La4Br5Cl (space group C2/m) | PBEsol (remark: without LO-TO splitting) | highest optical phonon frequency at Γ 310 cm-1
CrCo5 (space group Amm2) | MACE-MPA-0 (machine-learned potential) (remark: without LO-TO splitting) | highest optical phonon frequency at Γ 240 cm-1
Y5Ir4Ni (space group #123) | SevenNet-0 (machine-learned potential) (remark: without LO-TO splitting) | highest optical phonon frequency at Γ 199 cm-1
MoCo2Pt (space group #119) | EAM (force field) (remark: without LO-TO splitting) | highest optical phonon frequency at Γ 243 cm-1
KFeAs (space group #129) | PBEsol (remark: without LO-TO splitting) | highest optical phonon frequency at Γ 317 cm-1
PtNi3Al4 (space group #139) | PET-OMat-S (machine-learned potential) (remark: without LO-TO splitting) | highest optical phonon frequency at Γ 351 cm-1
TaCo2NiSi5 (space group #156) | PBEsol (remark: without LO-TO splitting) | highest optical phonon frequency at Γ 392 cm-1
In2SnTeO8 (space group #65) | MACE-MPA-0 (machine-learned potential) (remark: without LO-TO splitting) | highest optical phonon frequency at Γ 697 cm-1
SrCa2Al (space group #123) | LDA (remark: without LO-TO splitting) | highest optical phonon frequency at Γ 220 cm-1
V5Mo3 (space group #123) | MACE-MPA-0 (machine-learned potential) (remark: without LO-TO splitting) | highest optical phonon frequency at Γ 296 cm-1
Tl2HgBr4 (space group #12) | PBEsol (remark: without LO-TO splitting) | highest optical phonon frequency at Γ 189 cm-1
Ta2NiAl3 (space group P63/mmc) | PET-OMat-S (machine-learned potential) (remark: without LO-TO splitting) | highest optical phonon frequency at Γ 532 cm-1